Computed values

## amorphous form of InGaZnO4, In atom (bonded to 5 O; 2.96 Å from the defect) at interstitial H (charge -1; as H on metal; nearest metals Zn at 1.7 Å, Zn at 1.7 Å, Ga at 2.2 Å, In at 2.8 Å and In at 3.0 Å)
r2SCAN results
remark: not checked against measurements; a learned potential made the glass; usually not the lowest form at this charge; without the cell's charged background, about 0.2 eV higher per unit of positive charge; with the core hole its sign may differ
initial-state chemical shift of the In 1s binding energy from its mean in the defect-free film: -0.17 eV
change in the atom's initial-state In 1s binding energy on introducing the defect: -0.24 eV

## non-crystalline In-Zn oxide of metal composition In:Zn = 5:1, In atom (neighbours O at 2.10, 2.10, 2.15 and 2.19 Å; H at 1.87 Å; nearest metal Zn at 2.92 Å; 1.87 Å from the defect) at interstitial H (charge -1; as H on metal; nearest metals In at 1.9 Å, In at 2.0 Å, In at 2.2 Å, In at 3.2 Å and Zn at 3.3 Å)
r2SCAN results
remark: not checked against measurements; a learned potential made the glass; usually not the lowest form at this charge; without the cell's charged background, about 0.2 eV higher per unit of positive charge; with the core hole its sign may differ
initial-state chemical shift of the In 1s binding energy from its mean in the defect-free film: 0.42 eV
change in the atom's initial-state In 1s binding energy on introducing the defect: 0.07 eV

## a-In–Ga–Zn–O with cation ratio In:Ga:Zn = 5:1:3, In atom (bonded to 5 O; 2.98 Å from the defect) at interstitial H (charge +1; as a hydroxyl; nearest metals In at 2.5 Å, In at 2.7 Å, Zn at 2.8 Å, In at 2.9 Å and In at 3.0 Å)
r2SCAN results
remark: not checked against measurements; a learned potential made the glass; without the cell's charged background, about 0.2 eV higher per unit of positive charge; with the core hole its sign may differ
initial-state chemical shift of the In 1s binding energy from its mean in the defect-free film: -0.27 eV
change in the atom's initial-state In 1s binding energy on introducing the defect: 0.05 eV

## a-In–Ga–Zn–O with cation ratio In:Ga:Zn = 10:1:1, In atom (bonded to 5 O; 3.06 Å from the defect) at interstitial H (charge +1; as a hydroxyl; nearest metals Ga at 2.4 Å, In at 2.6 Å, In at 2.9 Å, In at 3.1 Å and In at 3.3 Å)
r2SCAN results
remark: not checked against measurements; a learned potential made the glass; includes a lasting rearrangement of the glass; without the cell's charged background, about 0.2 eV higher per unit of positive charge; with the core hole its sign may differ
initial-state chemical shift of the In 1s binding energy from its mean in the defect-free film: 0.02 eV
change in the atom's initial-state In 1s binding energy on introducing the defect: -0.02 eV